Computed values

We ran LAK on Sn2Ge3Pb3 (P3m1) and found that its heat of formation is 0.21 eV per atom.